## a-InGaO (In:Ga = 2:1), O atom (bonded to 1 In and 2 Ga at 1.84 to 2.25 Å), no defects, quench #4
HSE06 on r2SCAN geometries results
remark: such values missed their lab check; a learned potential made the glass
¹⁷O QCC (C_Q): 4.89 MHz

## In-Ga-Zn oxide (amorphous, 1:4:1 metal atomic ratio), O atom (bonded to 1 In, 2 Ga and 1 Zn; to 1 In and 2 Ga without the defect; 3.41 Å from the defect) at an O vacancy (charge 0; the missing O was bonded to 1 Ga and 2 Zn; nearest metals Zn at 1.5 Å, Ga at 1.7 Å, Zn at 1.9 Å, Ga at 3.2 Å and In at 3.6 Å)
HSE06 on r2SCAN geometries results
remark: such values missed their lab check; a learned potential made the glass; includes a lasting rearrangement of the glass
¹⁷O QCC (C_Q): 4.13 MHz